First-principles data

* hexagonal ZrP in P63/mmc, B substituting for P (site 1 of 2), 1 in 16: PBEsol density of states within about 0.4 eV of the Fermi level 0.313 states/eV per atom